Computed values

With PBEsol ΔSCF on r²SCAN+rVV10 geometries, we obtain for an As atom (bonded to 3 Pd of the surface) of reacted AsH3 (split into As (on Pd) and 3 × H (on Pd)) on clean Pd(111) (adsorbed at an areal density of 0.95/nm²) (remark: not checked against measurements; other products may be lower) an E_B(As 3d5/2) + Φ(adsorbate-free surface) − E_B(As 3d5/2 of As bonded to 3 H in gas-phase AsH3) of -2.60 eV.
Calculations on an As atom (bonded to 3 H, and to Ta of the surface) of intact adsorbed AsH3 on clean cubic TaN(100) in a distorted geometry (adsorbed at an areal density of 0.65/nm²) with r²SCAN ΔSCF on r²SCAN+rVV10 geometries (remark: not checked against measurements; the thin slab distorts; the surface is metastable, as it has a lower form; the slab is probably too thin, so it may be 0.4 eV off; at best metastable, as a reacted form is lower) yield an E_B(As 3d5/2) + Φ(adsorbate-free surface) − E_B(As 3d5/2 of As bonded to 3 H in gas-phase AsH3) of -1.94 eV, an initial-state As 3d5/2 binding energy shift (vs. As bound to 3 H in gaseous AsH3, work function of the adsorbate-free surface added) of 1.27 eV and a final-state (FS) term of the As 3d5/2 CLS (ref. As bound to 3 H in AsH3 gas, adsorbate-free surface WF added) of -3.21 eV.
With PBEsol ΔSCF on r²SCAN+rVV10 geometries, we obtain for a surface As atom (bonded to 2 Ga and In, and to F of the adsorbate; 0.7 Å below the adsorbate-free surface's top heavy atom) beside reacted SF6 (split into F3S (with no bond to the surface), F (on In), F (on As) and F (on Ga)) on clean In0.5Ga0.5As(110) (adsorbed at an areal density of 0.69/nm²) (remark: its lab check passed, but had no case like this; the alloy is an ordered stand-in; other products may be lower) an As 3d5/2 core-level shift with respect to the substrate line of 1.21 eV.
With HSE06 ΔSCF on r²SCAN+rVV10 geometries, we obtain for a surface As atom (bonded to H and 3 Ga; 0.4 Å below the adsorbate-free surface's top heavy atom) beside the adsorbed product of the step H2S → SH* + H* (H2S dissociates at a bond to H) on bare GaAs(110) (coverage 0.74 per nm²) (remark: its lab check passed, but had no case like this; the product may have lower forms) an As 3d5/2 core-level shift with respect to the substrate line of 0.62 eV.